When a P$_{Se}$ center in Sb$_{4}$SeTe$_{5}$ (space group R3m) (site fraction 1/4) is calculated with r2SCAN+D3(BJ), the substitution energy is 1.14 eV.

In experiments on undoped CuGaSe2 (chalcopyrite, I-42d), the band gap is 1.68 eV. We ran N12 on a Nb$_{Cu}$ center in chalcopyrite copper gallium selenide (site fraction 1/10) and found that its calculated maximum bandgap in the neighbourhood of the Fermi energy is 0.401 eV and its calculated HOMO-LUMO energy gap ΔE$_{HL}$ is 0.000 eV.

We ran PBEsol on a slab cut parallel to the (100) plane of NiPtFeMo (about 7 Å thick, with ruthenium in place of the outermost iron) and found that its density of electronic states g(E) within roughly 0.2 eV on either side of the Fermi level is 1.134 states/eV per atom, its electron spin polarization in an energy window around E$_{F}$ is -9.57 % and its largest local spin magnetic moment μ$_{spin}$ is 2.075 μB.

When a Cu$_{Fe}$ center in βII-lithium iron silicate (site fraction 1/4) is calculated with PBEsol, the net μ$_{spin}$ per cell is 13 μB and the largest local spin magnetic moment μ$_{spin}$ is 3.463 μB.